Computed values

With rev-vdW-DF2, we obtain for the reaction RuCp2* + O* → Ru(cyclo[CCHCHCHCH])(Cp)* + OH* on Ru(0001) a carbon-hydrogen distance in the activated complex (bond being broken) of 1.68 angstrom, a H–O distance in the transition state, forming bond of 1.97 angstrom, an imaginary frequency of the transition state (magnitude, rigid slab) of 371 cm-1, a q_Bader(ads) at the TS of -0.68 e and a ΔE_ZPE‡ for the forward reaction of -0.10 eV.